First-principles data

* Cu2HgBr3I (P1): GFN1-xTB (tight binding) volume 30.0 Å³/atom
* monoclinic TaWIr<sub>10</sub> (#12): SevenNet-0 (machine-learned potential) energy of formation -0.30 eV/atom
* SrHgIn2Ge (I4mm), -2.4% biaxial strain in the (110) plane: PET-MAD-S 1.6 (machine-learned potential) volume 25.7 Å³/atom
* orthorhombic Sc<sub>3</sub>AlN<sub>4</sub> (#38): HISS theoretical band gap 4.11 eV
* HfIrCuSn (I-4m2): PET-OMAD-S (machine-learned potential) lowest optical phonon at the zone centre (negative if imaginary) 72.35 cm⁻¹
* tetragonal MgCd<sub>5</sub>Pt<sub>4</sub>Au<sub>2</sub> (#139): r2SCAN+SOC energy of formation -0.38 eV/atom
* cubic AgIBr<sub>6</sub> (#225): WC (remark: doubtful: it includes the strain energy of another functional's geometry) energy of formation -0.16 eV/atom
* cubic Ca<sub>3</sub>MgO (#221): WC (remark: doubtful: it includes the strain energy of another functional's geometry) energy of formation -1.19 eV/atom
* trigonal Zr<sub>2</sub>Sn<sub>2</sub>PtS<sub>10</sub> (#164), under 1 GPa pressure: rVV10 theoretical band gap 0.48 eV
* rhombohedral SrNi<sub>3</sub> (#166): hybrid DFT (HSE06) mean Fermi velocity 4.760 10⁵ m/s
* tetragonal LuScAs<sub>2</sub>O<sub>8</sub> (#119), under +4.5% shear between [001] and [100]: DFT (r2SCAN) (remark: doubtful: two programs disagree under PBEsol) shortest distance from As to its first shell of neighbours 1.674 Å, longest distance from As to its first shell of neighbours 1.694 Å
* rhombohedral LiYSSe (#160): DFT (r2SCAN) hole mass (harmonic mean over directions) 0.847 m_e